Calculated properties

With PW91, we obtain for SnGe4Si [P3m1] (remark: doubtful: it includes the strain energy of another functional's geometry) a formation energy per atom of 0.07 eV per atom.
With PBEsol, we obtain for monoclinic Ca$_{12}$N$_{4}$As$_{3}$P [Pm, no. 6] a formation energy per atom of -1.17 eV per atom.
With PBEsol, we obtain for FeB-type TiSi (remark: doubtful: it includes the strain energy of another functional's geometry) a formation energy per atom of -0.85 eV per atom. When it is measured, the formation enthalpy is -39.2 kcal/mol (298 K).
Calculations on tetragonal VTiTaC$_{3}$ [I4mm, no. 107] with PBEsol yield a formation energy per atom of -0.70 eV per atom.